When TiWSSe3 in P3m1 is calculated with GFN1-xTB (tight binding) (remark: doubtful: it relaxed to a cell whose proportions differ from the given one's by over 8%), the mean atomic volume is 18 Å³ per atom.
We ran PBEsol on trigonal Ga5AlP4As2 in P3m1, #156 (uniaxially strained by -2% along [11-20]) and found that its mean atomic volume is 21 Å³ per atom.
We ran r2SCAN+D3(BJ)-ATM+SOC on rhombohedral ZrTe2 in R-3m, #166 (under 4.5 GPa pressure) and found that its mean atomic volume is 28 Å³ per atom.
When trigonal SnCSi in P-3m1, #164 is calculated with r2SCAN, the mean atomic volume is 17 Å³ per atom.
We ran r2SCAN on triclinic RbTaSI3Cl in P1, #1 and found that its mean atomic volume is 38 Å³ per atom.
We ran LDA on TaW2MoSi8 in Cmmm and found that its mean atomic volume is 13 Å³ per atom.
We ran r2SCAN on W2SiGe3 in Amm2 and found that its mean atomic volume is 15 Å³ per atom.
When cubic ordered LiCl0.75Br0.25 in Pm-3m, #221 (under biaxial strain of -1.2% in the (001) plane) is calculated with WC, the mean atomic volume is 17 Å³ per atom.